Computed values

| formula | space group | system | functional | result |
|---|---|---|---|---|
| tetragonal Ni4Au5 | I4/mmm | - | EAM (force field) | elastic constant C44 58.52 GPa; Voigt-Reuss-Hill Poisson ratio ν_VRH 0.391; longitudinal wave velocity of the polycrystalline aggregate 3.503 km/s; shear sound speed (polycrystalline) 1.485 km/s; ΘD (elastic) 205.0 K |
| tetragonal Fe5Zn | P4/mmm | - | PET-OMat-S (machine-learned potential) | elastic constant C44 87.81 GPa; Voigt-Reuss-Hill Poisson ratio ν_VRH 0.301; longitudinal wave velocity of the polycrystalline aggregate 4.736 km/s; shear sound speed (polycrystalline) 2.525 km/s; ΘD (elastic) 367.6 K |
| tetragonal ScMn2Al4 | I4/mmm | same cell size and shape as ScMn2Ga4 | MACE-MPA-0 (machine-learned potential) | elastic constant C44 49.82 GPa; Voigt-Reuss-Hill Poisson ratio ν_VRH 0.201; longitudinal wave velocity of the polycrystalline aggregate 6.242 km/s; shear sound speed (polycrystalline) 3.821 km/s; ΘD (elastic) 504.7 K |
| Lu2CuO4 | I4/mmm | - | SevenNet-l3i5 (machine-learned potential) | elastic constant C44 16.80 GPa; Voigt-Reuss-Hill Poisson ratio ν_VRH 0.344 |
| Rb2CuCl3 | I4/mmm | - | MACE-MPA-0 (machine-learned potential) | elastic constant C44 3.79 GPa; Voigt-Reuss-Hill Poisson ratio ν_VRH 0.287; longitudinal wave velocity of the polycrystalline aggregate 2.695 km/s; shear sound speed (polycrystalline) 1.472 km/s; ΘD (elastic) 154.1 K |
| cubic LiZrRhSn | F-43m | - | LDA | elastic constant C44 98.60 GPa; Voigt-Reuss-Hill Poisson ratio ν_VRH 0.282; longitudinal wave velocity of the polycrystalline aggregate 5.443 km/s; shear sound speed (polycrystalline) 2.998 km/s; ΘD (elastic) 395.2 K |
| cubic HfCo5 | F-43m | - | PBEsol | elastic constant C44 95.43 GPa; maximum atom-resolved spin moment 1.644 Bohr magnetons; Voigt-Reuss-Hill Poisson ratio ν_VRH 0.321; longitudinal wave velocity of the polycrystalline aggregate 5.494 km/s; shear sound speed (polycrystalline) 2.822 km/s; ΘD (elastic) 411.1 K |
| TaRuFeTl | F-43m | - | optB88-vdW | elastic constant C44 87.42 GPa; Voigt-Reuss-Hill Poisson ratio ν_VRH 0.332; longitudinal wave velocity of the polycrystalline aggregate 4.660 km/s; shear sound speed (polycrystalline) 2.337 km/s; ΘD (elastic) 311.2 K |
| tetragonal AgAlPbSe4 | I-4 | - | PET-OMAD-S (machine-learned potential) | elastic constant C44 23.10 GPa; Voigt-Reuss-Hill Poisson ratio ν_VRH 0.278; longitudinal wave velocity of the polycrystalline aggregate 2.810 km/s; shear sound speed (polycrystalline) 1.558 km/s; ΘD (elastic) 172.4 K |
| tetragonal Ba2CdGa7 | P-4m2 | - | PET-OMat-S (machine-learned potential) | elastic constant C44 29.94 GPa; Voigt-Reuss-Hill Poisson ratio ν_VRH 0.248; longitudinal wave velocity of the polycrystalline aggregate 3.583 km/s; shear sound speed (polycrystalline) 2.074 km/s; ΘD (elastic) 237.5 K |
| tetragonal KScTe4 | P4/nbm | - | r2SCAN | elastic constant C44 12.31 GPa; Voigt-Reuss-Hill Poisson ratio ν_VRH 0.255; longitudinal wave velocity of the polycrystalline aggregate 3.305 km/s; shear sound speed (polycrystalline) 1.896 km/s; ΘD (elastic) 196.5 K |
| tetragonal Fe5GaAl4 | P4/mmm | - | SevenNet-l3i5 (machine-learned potential) | elastic constant C44 130.2 GPa; Voigt-Reuss-Hill Poisson ratio ν_VRH 0.292; longitudinal wave velocity of the polycrystalline aggregate 6.829 km/s; shear sound speed (polycrystalline) 3.699 km/s; ΘD (elastic) 538.2 K |
| Ti3Ta2AlC2 | P3m1 | on the lattice of Zr3Ta2AlC2 | PBEsol | elastic constant C44 5.62 GPa; maximum atom-resolved spin moment 0.520 Bohr magnetons |
| hexagonal FeCo3Ni3 | P6_3/m | - | MACE-MPA-0 (machine-learned potential) | elastic constant C44 74.13 GPa; Voigt-Reuss-Hill Poisson ratio ν_VRH 0.299; longitudinal wave velocity of the polycrystalline aggregate 6.056 km/s; shear sound speed (polycrystalline) 3.242 km/s; ΘD (elastic) 483.6 K |
| trigonal AgHf2N3 | P-3m1 | same cell size and shape as NaHf2N3 | PBEsol | elastic constant C44 -56.11 GPa |
| tetragonal RbAlHf2O6 | P4/mmm | - | MACE-MPA-0 (machine-learned potential) | elastic constant C44 53.88 GPa; Voigt-Reuss-Hill Poisson ratio ν_VRH 0.261; longitudinal wave velocity of the polycrystalline aggregate 6.317 km/s; shear sound speed (polycrystalline) 3.591 km/s; ΘD (elastic) 486.1 K |